Computed values

orthorhombic IrCu3Zn4 (Pmma) was studied in r²SCAN, where its states at the Fermi level per eV per atom of its element (Ir 5d) equals 0.68, its states at the Fermi level per eV per atom of its element (Cu 3d) equals 0.10 and its states at the Fermi level per eV per atom of its element (Zn 3d) equals 0.010.
Pd6InAl (P4/mmm) was studied in r²SCAN, where its states at the Fermi level per eV per atom of its element (Pd 4d) equals 0.77, its states at the Fermi level per eV per atom of its element (In 5s) equals 0.19, its states at the Fermi level per eV per atom of its element (In 5p) equals 0.15 and its states at the Fermi level per eV per atom of its element (Al 3p) equals 0.14.
monoclinic ScHf5N3 (C2/m) was studied in r²SCAN, where its states at the Fermi level per eV per atom of its element (Sc 3d) equals 0.49, its states at the Fermi level per eV per atom of its element (Hf 5d) equals 0.47 and its states at the Fermi level per eV per atom of its element (N 2p) equals 0.075.
orthorhombic Yb2Ga (Pnma) was studied in r²SCAN, where its states at the Fermi level per eV per atom of its element (Yb 5d) equals 0.61, its states at the Fermi level per eV per atom of its element (Yb 4f) equals 1.29, its states at the Fermi level per eV per atom of its element (Ga 4s) equals 0.013 and its states at the Fermi level per eV per atom of its element (Ga 4p) equals 0.92.
monoclinic La6IrPd3 (P21/c) was studied in r²SCAN, where its states at the Fermi level per eV per atom of its element (La 5d) equals 1.04, its states at the Fermi level per eV per atom of its element (La 4f) equals 0.096, its states at the Fermi level per eV per atom of its element (Ir 5d) equals 0.12 and its states at the Fermi level per eV per atom of its element (Pd 4d) equals 0.089.
orthorhombic Cs2NaSnSb2 (Ibam) was studied in r2SCAN+rVV10, where its states at the Fermi level per eV per atom of its element (Sn 5s) equals 0.30, its states at the Fermi level per eV per atom of its element (Sn 5p) equals 0.067, its states at the Fermi level per eV per atom of its element (Sb 5s) equals 0.004 and its states at the Fermi level per eV per atom of its element (Sb 5p) equals 0.39.
tetragonal La4CoIn3 (P4/mmm) was studied in r²SCAN, where its states at the Fermi level per eV per atom of its element (La 5d) equals 0.64, its states at the Fermi level per eV per atom of its element (La 4f) equals 0.079, its states at the Fermi level per eV per atom of its element (Co 3d) equals 0.16, its states at the Fermi level per eV per atom of its element (In 5s) equals 0.039 and its states at the Fermi level per eV per atom of its element (In 5p) equals 0.33.
rhombohedral BaSr2Mg2Ga2 (R-3m) was studied in r²SCAN, where its states at the Fermi level per eV per atom of its element (Ba 5d) equals 0.42, its states at the Fermi level per eV per atom of its element (Sr 4d) equals 0.67, its states at the Fermi level per eV per atom of its element (Ga 4s) equals 0.012 and its states at the Fermi level per eV per atom of its element (Ga 4p) equals 0.62.
Within r²SCAN, Y3GaC (Imma) is found to have a states at the Fermi level per eV per atom of its element (Y 4d) of 0.085, a states at the Fermi level per eV per atom of its element (Ga 4s) of 0.002, a states at the Fermi level per eV per atom of its element (Ga 4p) of 0.058 and a states at the Fermi level per eV per atom of its element (C 2p) of 0.010.
Within r²SCAN, tetragonal LaPt2SnSb (P4/nmm) is found to have a states at the Fermi level per eV per atom of its element (La 5d) of 0.50, a states at the Fermi level per eV per atom of its element (La 4f) of 0.11, a states at the Fermi level per eV per atom of its element (Pt 5d) of 0.21, a states at the Fermi level per eV per atom of its element (Sn 5s) of 0.081, a states at the Fermi level per eV per atom of its element (Sn 5p) of 0.22 and a states at the Fermi level per eV per atom of its element (Sb 5s) of 0.036.
Within r²SCAN, orthorhombic Nb3Mn (Cmcm) is found to have a states at the Fermi level per eV per atom of its element (Nb 4d) of 0.71 and a states at the Fermi level per eV per atom of its element (Mn 3d) of 0.82.
Within r²SCAN, orthorhombic Sc3Pt4Si4 (Immm) is found to have a states at the Fermi level per eV per atom of its element (Sc 3d) of 0.58, a states at the Fermi level per eV per atom of its element (Pt 5d) of 0.17 and a states at the Fermi level per eV per atom of its element (Si 3p) of 0.20.